Computed values

| crystal | space group | system | method | remark | defect formation energy [eV] |
|---|---|---|---|---|---|
| Sr2Pt4AlSi3 | P-4m2 | neutral platinum vacancy (V_{Pt}) (site 1 of 3), 30-atom cell, from the pure elements | HSE06 | doubtful: it includes the strain energy of another functional's geometry | 2.0 |
| Ti9ZnIn2 | P4/mmm | neutral titanium vacancy (V_{Ti}) (site 4 of 4), 24-atom cell, from the pure elements | optB88-vdW | doubtful: it includes the strain energy of another functional's geometry | 1.9 |
| B4P3As | P3m1 | neutral boron vacancy (V_{B}) (site 3 of 4), 32-atom cell, from the pure elements | LDA | doubtful: it includes the strain energy of another functional's geometry | 2.2 |
| Ga2Al6N7P | P3m1 | neutral aluminum-on-gallium antisite defect (Al_{Ga}) (next to 4 N), 48-atom cell, from the pure elements | SG4 | doubtful: it includes the strain energy of another functional's geometry | -1.6 |